Computed values

Within PBEsol, Ba3ZrTi2O9 in Amm2 (at 3 GPa) is found to have an electron band mass of 0.60 m_0.
molybdenum(IV) selenide in P$\bar{6}$m2 (at 2 GPa) was studied in r2SCAN+rVV10, where its volume equals 20 Å³ per atom.
Within PBEsol, Co$_{3}$Cu in P6$_{3}$/mmc is found to have a volume of 11 Å³ per atom.
CoAl$_{2}$ in Fm$\bar{3}$m was studied in LDA, where its enthalpy of formation equals -0.4 eV per atom.